{"compound": "unmodified ruthenium (0001)", "system": "ordered monolayer of the carboxylic acid C11H5F17O2 (R-COOH → RCOO* + ½ H2, R = 1H,1H,2H,2H-perfluorodecyl), 2.65 molecules per nm², 1 per cell", "method": "optB88-vdW on rev-vdW-DF2 geometries", "remark": "not checked against measurements; noisy by about 0.05 eV", "work function of the uncoated surface [eV]": 5.33}
{"compound": "reaction SiClCH3* → SiCH3* + Cl* on Ru/Si-terminated CsCl-type RuSi(110)", "method": "RPBE//rev-vdW-DF2", "remark": "the top lies below the separated reactants or products", "activation barrier from the adsorbed reactant [eV]": 0.57}
{"compound": "O-deficient orthorhombic Pca2_1 ZrO2 with uncompensated vacancies on 3.12% of the O sites", "system": "(001) film at -2% biaxial strain, Zr32O62 cell, single domain, axis 1 the long one and 3 along the polarization as counted from fluorite", "method": "r²SCAN+rVV10", "remark": "not checked against measurements", "piezoelectric constant d33,f of a clamped film (along its normal) [pm/V]": -3.89}
{"compound": "ZrO2", "space_group": "P42/nmc", "system": "interstitial Cr", "method": "r²SCAN with HSE06 band edges", "remark": "a lower state may be missing; a charge may not be stable; such peaks were too low in GaN", "emission peak if radiative (hole capture at charge +2) [eV]": 2.78}
{"compound": "gas-phase dissociative electron attachment e⁻ + RuMeF → RuF + CH3⁻", "method": "B2GP-PLYP-D3(BJ)//ωB97X-D3(BJ)", "remark": "not checked against measurements", "thermochemical threshold energy at 0 K [eV]": 2.52}
{"compound": "bare Ir(111)", "system": "F atom (bonded to C; one of 6 alike) of intact adsorbed hexafluorobutadiene, coverage 0.98 per nm²", "method": "r²SCAN on r²SCAN+rVV10 geometries", "Bader charge of F (ground state) [e]": -0.66, "Bader charge of F (with the core hole, counting its charge) [e]": 0.03, "adsorbate's gain of Bader electrons with the core hole (which overstates the charge transfer)": 0.71, "range of the initial-state F 1s shifts over the like atoms (highest less lowest) [eV]": 0.52}
{"compound": "(Sr, Ta)-codoped t-ZrO2 (P42/nmc) with dopants on 3.12% and 6.25% of cation sites, respectively", "system": "stress-free, one quasi-random Zr29Ta2SrO64 cell", "method": "r²SCAN+rVV10", "effective coordination number of O": 3.2, "mean bond length of O [Å]": 2.143}
{"compound": "uncovered monoclinic HfO2 (-111)", "system": "etch step CHF3(g) → CF2 (near the surface, with no covalent bond to it) + F (on 1 Hf) + H (on 1 O) (CHF3 breaking its C-F bond), 1.31 nm² cell", "method": "RPBE//r²SCAN+rVV10", "remark": "not checked against measurements", "adsorption energy before reaction (negative if bound) [eV]": 0.12, "reaction energy (from the separated reactants to the product) [eV]": 0.84}
{"compound": "gallium nitride", "system": "Si on the N site, net spin 0 μB at charge +5 and 1 μB at charge +4", "method": "HSE06 + one-dimensional multiphonon theory", "remark": "it has rearranged away from the named sites; one charge is never the lowest (negative U); the same atoms are lower as another defect; an unsure charge correction; the carrier changes its orbital on the way; from an extrapolated curve; other routes probably dominate; such values missed their lab check badly, and real capture can be far faster", "direct multiphonon capture cross-section at 300 K (electron capture at charge +5) [cm²]": 2.7e-21, "direct multiphonon capture cross-section at 150 K (electron capture at charge +5) [cm²]": 6.4e-22, "direct multiphonon capture cross-section at 450 K (electron capture at charge +5) [cm²]": 1.3e-20, "direct multiphonon capture coefficient at 300 K (electron capture at charge +5) [cm³/s]": 7.1e-14, "activation energy of the capture cross-section near 300 K (electron capture at charge +5) [eV]": 0.08}
{"compound": "planar-constrained hexagonal h-AlN with 27.1% of the cations replaced by Sc", "system": "clamped to the wurtzite phase's (0001) plane at 0% biaxial strain, one quasi-random Al35Sc13N48 cell", "method": "r²SCAN+rVV10", "volume per cation site [Å³]": 20.17, "c/a ratio": 1.384, "mean in-plane stress (positive if tensile) [GPa]": -28.1}
{"compound": "monoclinic (P21/c) Hf0.5Zr0.5O2 with Zn on 3.12% of the cation sites and compensating vacancies on 1.56% of the O sites", "system": "clamped to the polar phase's (001) plane at -2% biaxial strain, in its own lowest orientation, one quasi-random Zr16Hf15ZnO63 cell", "method": "r²SCAN+rVV10", "effective coordination number of O": 3.4, "mean bond length of O [Å]": 2.112}
{"compound": "pristine C54-TiSi2(001)", "system": "reaction Ru(tmm)(CO)3 → Ru(CO)3* + tmm* (Ru(tmm)(CO)3 = tricarbonyl(trimethylenemethane)ruthenium) at a full inhibitor layer of bis(dimethylamino)dimethylsilane (bound by SiMe2(NMe2)2 → SiC4H12N* + C2H6N*; 1.3 per nm²), less one molecule per cell,, 1.57 nm² cell, gas at 10 Pa", "method": "transition-state theory on optB88-vdW//r²SCAN+rVV10", "remark": "not checked against measurements; an upper limit; other bonds change too; the slab has a lower form; with estimated vibrations", "log10 of the net rate per site in s⁻¹, ignoring competing reactions (150 °C)": 4.2, "log10 of the net rate per site in s⁻¹, ignoring competing reactions (250 °C)": 4.2, "log10 of the net rate per site in s⁻¹, ignoring competing reactions (350 °C)": 4.1}
{"compound": "H3O⁺-assisted cleavage of the In–N bond by HF in water for the In(OH)F(H2O)-NHIn(OH)2(H2O) cluster model of InN", "system": "3 further explicit waters, etchant at 1 mol/L, its parts already together, a path on which the metal first binds the new group", "method": "PBE0-D3(BJ)/SMD//B3LYP-D4", "remark": "this method missed its lab check; the metal has fewer neighbors than in many solids, so may react far more easily than its film; the metal may hold too few waters; ωB97M-V's barriers on metals are below measured ones; forms with a further bridge, which can be much lower, were left out", "Gibbs energy barrier at 25 °C (largest rise from the reactants or any minimum reached first) [kJ/mol]": 76.6, "log10 of the Eyring rate per bond in s⁻¹ (25 °C, 1 mol/L of preassociated etchant)": -0.6}
{"compound": "the reaction MoBr* → Mo* + Br* on Mo/N-terminated β-Mo2N(001)", "method": "r²SCAN+rVV10//rev-vdW-DF2", "remark": "this method puts whole depositions too far uphill", "reaction energy (each species adsorbed separately) [eV]": 0.32}
{"compound": "gas-phase dissociative electron attachment e⁻ + Nb(NtBu)H → NbH + NtBu⁻", "method": "B2GP-PLYP-D3(BJ)//ωB97X-D3(BJ)", "remark": "not checked against measurements", "thermochemical threshold energy at 0 K [eV]": 5.50}
{"compound": "silicon", "system": "native Si interstitial paired with Sn at a substitutional site, charge +1, spin 1/2, about Cs symmetry", "method": "PBEsol on HSE06 geometries", "remark": "this charge is never the stable one", "net spin on all the Si atoms [electrons]": 0.99, "net spin on all the Sn atoms [electrons]": 0.01}
{"compound": "Ti(OtBu)4 adsorbed on hydroxylated α-Al2O3(0001), with 15.3 bridging OH per nm²", "system": "coverage 0.73 per nm², intact", "method": "r²SCAN+rVV10", "shortest nonbonded distance from adsorbate H to surface H [Å]": 2.07}
{"compound": "aqueous-phase silicon–nitrogen bond hydrolysis assisted by HF in silicon nitride modeled as the Si(NH2)3-NH2 cluster", "system": "3 further explicit waters, etchant at 1 mol/L, associative path", "method": "ωB97M-V/C-PCM//B3LYP-D4", "remark": "this method missed its lab check", "Gibbs energy of the fourth intermediate relative to the separated reactants (adduct, 25 °C) [kJ/mol]": 1.5, "Gibbs energy of the third transition state relative to the separated reactants (2 H transfers, 25 °C) [kJ/mol]": 11.1, "Gibbs energy of the fifth intermediate relative to the separated reactants (adduct, 25 °C) [kJ/mol]": -52.1, "Gibbs energy of the fourth transition state relative to the separated reactants (Si-N breaks, 25 °C) [kJ/mol]": -23.1, "Gibbs energy of the product complex relative to the separated reactants (25 °C) [kJ/mol]": -97.9}
{"compound": "amorphous SiO2 surface with 4.1 OH groups per nm²", "system": "band of the rock of CH3 bonded to C (the 2nd highest in wavenumber of 3 such; 3 modes per cell) at the reacting site before the step O-H* + O-Hf(NEtMe)3* → (O)2Hf(NEtMe)2* + HNEtMe (earlier: Hf(NEtMe)4 binds at O-H and loses NEtMe as HNEtMe), 1.5 nm² cell", "method": "GGA-PBEsol", "remark": "not checked against measurements; one small patch, and a learned potential made the glass; rough, from few k-points", "infrared intensity (per cell, summed over both in-plane directions) [km/mol]": 63}
{"compound": "vitreous Ga2O3", "system": "one H2O molecule", "method": "rev-vdW-DF2 on r²SCAN+rVV10 geometries", "remark": "not checked against measurements; a learned potential made the glass; for the intact gas, which may also react with the glass; may be too low, as a cell with no path isn't counted; in some cells the gas reacts beyond the saddle, or one of the path's saddles is unconfirmed, so the barrier may be too low", "barrier to permeation (highest point of the easiest path through the glass, relative to the free gas, median from one cell) [eV]": 2.38}
{"compound": "gas-phase dissociative attachment (e + NbCl5(PH3) → PH3 + NbCl5⁻)", "method": "ωB97M-V//ωB97X-D3(BJ)", "remark": "not checked against measurements; far from the other functionals", "thermochemical threshold energy at 0 K [eV]": -2.88}
{"compound": "gas-phase dissociative ionization e⁻ + BMe2(NEt2) → BMe(NEt2) + CH3⁺ + 2 e⁻", "method": "ωB97M-V//ωB97X-D3(BJ)", "remark": "not checked against measurements", "thermochemical threshold energy at 0 K [eV]": 14.19}
{"compound": "reactant complex of the gas-phase ligand exchange Al(CH3CH(CH3)O)(CH3)2 + Zn(C2H5)2 → Al(CH3CH(CH3)O)(C2H5)(CH3) + Zn(C2H5)(CH3)", "system": "singlet", "method": "ωB97X-D3(BJ)", "Zn-C distance (bond that the reaction forms) [Å]": 3.85, "Zn-C Mayer bond order (bond that the reaction forms)": 0.00}
{"compound": "orthorhombic antipolar Hf0.5Zr0.5O2 (space group No. 61, Pbca) containing cerium on 6.25% of its cation sites", "system": "clamped to the polar phase's (111) plane at +1% biaxial strain, in its own lowest orientation, one quasi-random Hf15Zr15Ce2O64 cell", "method": "HSE06 on r²SCAN+rVV10 geometries", "remark": "not checked against measurements", "highest filled level relative to the polar Pca21 film's (aligned at the anions) [eV]": -0.09, "lowest empty level relative to the polar Pca21 film's (aligned at the anions) [eV]": -0.02}